First-principles data

r2SCAN+rVV10 predicts that the (110) surface plane of tetragonal BaGeP2 (I-42d, No. 122) has a surface energy per unit area of 0.63 J/m2. GGA-PBEsol predicts that the (001) surface plane of tetragonal intermetallic BaPdCd (P4/nmm, No. 129) has a surface energy per unit area of 0.30 J/m2. r²SCAN predicts that the (211) surface plane of pirquitasite (AZTS) (I-4, No. 82) has a surface energy per unit area of 0.52 J/m2. r²SCAN predicts that the (0001) surface plane of hexagonal V3Sr5O12I (P6_3/m, No. 176) (remark: perhaps lowered by a distortion) has a surface energy per unit area of 0.62 J/m2. r²SCAN gives the (111) surface plane of orthorhombic calcium nickel copper arsenide (Ca6NiCu5As6) (Amm2, No. 38) (no spin) a surface energy per unit area of 0.86 J/m2. r²SCAN gives the (301) surface plane of orthorhombic Ga4In20PdRh11Te4 (Amm2, No. 38) a surface energy per unit area of 0.90 J/m2. r2SCAN+U+rVV10 gives the (110) surface plane of cubic calcium copper oxide (CaCu3O4) (Pm-3n, No. 223) a surface energy per unit area of 1.65 J/m2. r²SCAN predicts that the (210) surface plane of orthorhombic hafnium cobalt germanide (HfCoGe) (Pnma, No. 62) has a surface energy per unit area of 1.96 J/m2. r²SCAN predicts that the (102) surface plane of tetragonal intermetallic Pd2Cu8AgAu13 (P4mm, No. 99) has a surface energy per unit area of 1.13 J/m2. r²SCAN gives the (010) surface plane of orthorhombic inverse perovskite Ca3GeO (Pnma, No. 62) (remark: may be polar) a surface energy per unit area of 1.12 J/m2. r²SCAN gives the (010) surface plane of monoclinic mercury aluminum tin oxide (HgAl16Sn7O32) (Pm, No. 6) a surface energy per unit area of 0.94 J/m2. r²SCAN predicts that the (001) surface of Nb (Im-3m) has a surface energy per unit area of 2.42 J/m2. Measurements on Nb (Im-3m) find a mean surface energy of 2.21 J/m² (at melting point, in vacuum, zero creep). r²SCAN predicts that the (0001) surface plane of rhombohedral intermetallic PdAg (R-3m, No. 166) has a surface energy per unit area of 0.97 J/m2. r²SCAN gives the (100) surface plane of A15 OsMo3 a surface energy per unit area of 3.09 J/m2. r2SCAN+U predicts that the (20-23) surface plane of hexagonal copper rhodium oxide (CuRhO2) (P6_3/mmc, No. 194) has a surface energy per unit area of 1.54 J/m2. r²SCAN predicts that the (130) surface plane of orthorhombic Ca9As2Se6 (Cmcm, No. 63) has a surface energy per unit area of 0.51 J/m2.